DFT results

Within LAK on r2SCAN geometries, a Zn atom (bonded to 3 O and 1 H; to 5 O without the defect; 1.71 Å from the defect) at an O vacancy holding one H (charge -1; as H on metal; the missing O was bonded to 1 In and 3 Zn; nearest metals Zn at 1.9 Å, Zn at 2.1 Å, In at 2.3 Å, Zn at 2.4 Å and Zn at 2.8 Å) in non-crystalline In-Zn oxide of metal composition In:Zn = 1:2 (remark: such values missed their lab check; a learned potential made the glass; it may ionize in a larger cell; metals trap two of the electrons, and in HSE06 such forms are almost never as stable as charge +1) is found to have a C_Q (e²qQ/h) of ⁶⁷Zn of -19.1 MHz.